DFT results

Mg$_{2}$LaNbO$_{6}$ (magnesium lanthanum niobium oxide) in I4/m / r2SCAN (remark: doubtful) / directional harmonic mean hole mass ⟨1/m$_{h}$*⟩⁻¹ 1.390 m₀
Ba$_{2}$Ti$_{3}$O$_{8}$ (barium titanium oxide) in C2/m / MVS / directional harmonic mean hole mass ⟨1/m$_{h}$*⟩⁻¹ 1.923 m₀